Calculated properties

Compound  System  Method  Remark  Quadrupole coupling C_Q of ¹⁷O [MHz]
amorphous Ga-Zn mixed oxide with a molar Ga-to-Zn ratio of 1:5  O atom (bonded to 1 Ga and 3 Zn; 3.39 Å from the defect) at an O vacancy holding two H (charge +2; as one H on metal and a hydroxyl; the missing O was bonded to 4 Zn; nearest metals Zn at 1.9 Å, Zn at 1.9 Å, Zn at 2.3 Å, Zn at 2.9 Å and Zn at 3.1 Å)  LAK on r2SCAN geometries  such values missed their lab check; a learned potential made the glass  -2.30